Computed values

Formula  System  Theory  Remark  log10(R_Ru(0001)/R_SiOCH) for uptake at 150 °C
bare Ru(0001) versus methylated amorphous SiO2 (a model of SiOCH), with 2.8 Si-CH3 and 1.4 OH per nm²  initial uptake of RuO4 after the inhibitor C6H6 (100 Pa; a layer with a one-molecule gap in each cell wherever it stays), precursor at 10 Pa  transition-state theory on optB88-vdW//r2SCAN+rVV10 (no better than guessing on published processes)  r2SCAN+rVV10 missed its lab check on sticking probabilities; first steps on ideal surfaces, not a film's selectivity; one patch of a glass that a learned potential made; the slab may have a lower form; this approach missed its lab check on selectivity; uptake on Ru(0001) may be too high; uptake on SiOCH may be too low  12.0